DFT results

At the DFT (r2SCAN) level, Al3IrHf3Si2 in P-62m, No. 189 shows a N_5d(EF) of Hf in states/(eV·Hf atom) of 1.16, a N_5d(EF) of Ir in states/(eV·Ir atom) of 0.44, a N_3p(EF) of Al in states/(eV·Al atom) of 0.20 and a N_3p(EF) of Si in states/(eV·Si atom) of 0.11.

At the r2SCAN+rVV10 level, La8As3Se5 in R-3m, No. 166 shows a N_5d(EF) of La in states/(eV·La atom) of 0.53, a N_4f(EF) of La in states/(eV·La atom) of 0.10, a N_4s(EF) of As in states/(eV·As atom) of 0.001, a N_4p(EF) of As in states/(eV·As atom) of 0.057 and a N_4p(EF) of Se in states/(eV·Se atom) of 0.050.

At the DFT (r2SCAN) level, AgAu3InGa in P21/m shows a N_4d(EF) of Ag in states/(eV·Ag atom) of 0.040, a N_5d(EF) of Au in states/(eV·Au atom) of 0.079, a N_5s(EF) of In in states/(eV·In atom) of 0.13, a N_5p(EF) of In in states/(eV·In atom) of 0.32, a N_4s(EF) of Ga in states/(eV·Ga atom) of 0.12 and a N_4p(EF) of Ga in states/(eV·Ga atom) of 0.29.

At the DFT (r2SCAN) level, Rh2RuTa3 in Imma, No. 74 shows a N_5d(EF) of Ta in states/(eV·Ta atom) of 0.98, a N_4d(EF) of Ru in states/(eV·Ru atom) of 0.55 and a N_4d(EF) of Rh in states/(eV·Rh atom) of 0.50.

According to DFT (r2SCAN), Pb3La4 in I-43d, No. 220 has a N_5d(EF) of La in states/(eV·La atom) of 0.072, a N_4f(EF) of La in states/(eV·La atom) of 0.005, a N_6s(EF) of Pb in states/(eV·Pb atom) of 0.001 and a N_6p(EF) of Pb in states/(eV·Pb atom) of 0.009.

According to DFT (r2SCAN), Pt2CdSi in Pmmn has a N_5d(EF) of Pt in states/(eV·Pt atom) of 0.17, a N_4d(EF) of Cd in states/(eV·Cd atom) of 0.007 and a N_3p(EF) of Si in states/(eV·Si atom) of 0.32.

According to r2SCAN+rVV10, TaSeS in P-3m1, No. 164 has a N_5d(EF) of Ta in states/(eV·Ta atom) of 0.99, a N_4p(EF) of Se in states/(eV·Se atom) of 0.11 and a N_3p(EF) of S in states/(eV·S atom) of 0.18.

At the DFT (r2SCAN) level, PdY4SeS2 in P2/m, No. 10 shows a N_4d(EF) of Y in states/(eV·Y atom) of 0.73, a N_4d(EF) of Pd in states/(eV·Pd atom) of 0.091, a N_4p(EF) of Se in states/(eV·Se atom) of 0.065 and a N_3p(EF) of S in states/(eV·S atom) of 0.064.